amorphous MoO3 with 4.1 OH per nm² (a model of molybdenum's native oxide), reaction C2H5O* + H2 → EtOH + H* at a full inhibitor layer of ethanol (bound by EtOH + OH* → C2H5O* + H2O; 3.4 per nm²), 1.46 nm² cell by r2SCAN+rVV10 (remark: one patch of a glass that a learned potential made) -> bond distance of the new H-Mo bond in the final state 1.97 Å